Simulation summary

WC run on Ga1 O6 Pb2 Sb1 (P4/mmm, tetragonal) finished: computed band gap = 0.65 eV